First-principles data

## hydroxylated hexagonal La₂O₃(0001) slab with a surface OH concentration of 10.0 nm⁻², reaction O-H* + Ru(EtCp)2 → O-Ru(EtCp)* + EtCpH (Ru(EtCp)2 = bis(ethylcyclopentadienyl)ruthenium), surface cell area 1.20 nm²
r2SCAN+rVV10 results
remark: the slab has a lower form; the surface has many forms, and lower ones may exist
length of the new Ru-O bond in the product: 1.83 Å